Computed values

revTPSS gives a neutral vacancy on the ruthenium sublattice (V_Ru) (next to 4 Al and 4 Nb) in tetragonal TiNb₂Ru₆Al₃ in I4/mmm (vs. pure elements, 24 atoms/cell) (remark: doubtful: it includes the strain energy of another functional's geometry) a defect formation energy of 2.49 eV.
r²SCAN+D3(BJ)-ATM gives Nb2TiMoC4 in I-4m2 a volume of 10.7 Å³ per atom.
r2SCAN meta-GGA predicts that orthorhombic Sr₂ZnAsBi in Cmc2₁ has a lattice constant a of 4.475 Å, a lattice constant b of 18.77 Å and a lattice constant c of 7.408 Å.
DFT (PBEsol) predicts that tetragonal Rh₁₂CoNi₃ in P4/mmm has an energy of formation of 0.05 eV per atom.
r2SCAN meta-GGA predicts that the (112̄0) hexagonal Hf₄C₂AsTe surface in P6̄m2 (film thickness 6.9 Å) has a mean distance to the nearest neighbour of 2.344 Å, a distance between the film's outermost nuclei of 6.546 Å and a shortest distance between two atoms of 2.172 Å.
DFT-LDA predicts that the (100) monoclinic Ti₄CO₅ surface in C2/m (film thickness 12.2 Å) has a density of states within about 0.2 eV of the Fermi level of 0.334 states/eV per atom.
HSEsol gives a (110) film of Hf2RhZn (about 9 Å thick, with Cu for the outermost Rh) a density of states within about 0.2 eV of the Fermi level of 0.721 states/eV per atom.
vdW-DF-cx gives monoclinic BaCaLaN₂ in P2/m (remark: doubtful: it includes the strain energy of another functional's geometry) an energy of mixing from Ca2LaN2 and Ba2LaN2 in the R-3m structure of 10.17 meV/atom.
r2SCAN meta-GGA gives a rhenium-for-tungsten substitution (Re_W) in cubic WO₃ (11.1% Re-doped) a lattice constant a of 3.795 Å, a mean distance from the doped site to its 6 nearest neighbours of 1.871 Å and a change in volume per atom of -0.135 %.
SCAN predicts that neutral interstitial hydrogen (Hᵢ) in tetragonal Li₂SnF₆ in P4₂/mnm (vs. pure elements, 36 atoms/cell) (remark: doubtful: it includes the strain energy of another functional's geometry) has a defect formation energy of 2.11 eV.
r2SCAN meta-GGA predicts that the (110) surface of Sn3AsTe2 in I4/mmm (9.1 Å film) has a work function of 4.61 eV.
r²SCAN+rVV10 gives an arsenic-for-silver substitution (As_Ag) in monoclinic AgNCO in P2₁/m (on 1 of 8 sublattice sites) a lattice constant a of 3.216 Å, a lattice constant b of 6.196 Å, a lattice constant c of 5.771 Å, a mean distance from the doped site to its 2 nearest neighbours of 2.189 Å and a change in volume per atom of 2.514 %.